First-principles data

Within hybrid DFT (HSE06), the (010) surface of Ti2Pd3 (space group Cmcm) (4.7 Å film) is found to have a density of electronic states g(E) within roughly 0.4 eV on either side of the Fermi level of 0.645 states/eV per atom.
orthorhombic Ga6Al2PNAs6 (space group Amm2, #38) was studied in MS2, where its density of electronic states g(E) within roughly 0.4 eV on either side of the Fermi level equals 0.038 states/eV per atom.
Within DFT (r2SCAN), a neutral missing Ti atom (V(Ti)) in hexagonal TiIrGe (space group P-6m2, #187) (36-atom cell) (remark: doubtful: the average over energy may be far from the value at the Fermi level itself, and can even change the other way) is found to have a density of electronic states g(E) within roughly 0.4 eV on either side of the Fermi level of 0.626 states/eV per atom.
Within GAM, monoclinic Zr4PtCu (space group P2/m, #10) is found to have a density of electronic states g(E) within roughly 0.4 eV on either side of the Fermi level of 0.767 states/eV per atom.
Within DFT (LDA), substitutional Sb on the Ge site (Sb(Ge)) (5-fold site) in tetragonal LaNiGe3 (space group I4mm, #107) (1 in 15) is found to have a density of electronic states g(E) within roughly 0.4 eV on either side of the Fermi level of 0.314 states/eV per atom.
Within hybrid DFT (HSE06), a neutral missing W atom (V(W)) in orthorhombic WPt3 (space group Pmmn, #59) (32-atom cell) is found to have a density of electronic states g(E) within roughly 0.4 eV on either side of the Fermi level of 0.458 states/eV per atom.
Substitutional Bi on the Y site (Bi(Y)) in orthorhombic YTaN2 (space group Pnma, #62) (1 in 8) was studied in HSE03, where its density of electronic states g(E) within roughly 0.4 eV on either side of the Fermi level equals 0.157 states/eV per atom.
Within DFT (PBEsol), tetragonal Hf2Zr2Ni3As8 (space group P-4m2, #115) is found to have a density of electronic states g(E) within roughly 0.4 eV on either side of the Fermi level of 0.423 states/eV per atom, a Hill-averaged shear modulus GH of 66.52 GPa, a Young's modulus E in the Hill approximation of 172.3 GPa, a C11 of 216.9 GPa, a C12 of 102.2 GPa and a C13 of 107.6 GPa.
Within BLYP, substitutional Na on the Ta site (Na(Ta)) (12-fold site) in tetragonal Ta3B2 (space group P4/mbm, #127) (1 in 18) is found to have a density of electronic states g(E) within roughly 0.4 eV on either side of the Fermi level of 0.331 states/eV per atom.
Within DFT (PBEsol), a neutral missing Ni atom (V(Ni)) (8-fold site) in tetragonal Ni6AuCu2Sn3 (space group I4/mmm, #139) (24-atom cell) is found to have a density of electronic states g(E) within roughly 0.4 eV on either side of the Fermi level of 0.580 states/eV per atom.
Within AM05, GeNb2SiSb2 (space group P-4m2) is found to have a density of electronic states g(E) within roughly 0.4 eV on either side of the Fermi level of 0.246 states/eV per atom.
Within hybrid DFT (HSE06), substitutional Nb on the Co site (Nb(Co)) in PdCoO2 delafossite (14.3% Nb) (remark: doubtful: the average over energy may be far from the value at the Fermi level itself, and can even change the other way) is found to have a density of electronic states g(E) within roughly 0.4 eV on either side of the Fermi level of 0.263 states/eV per atom.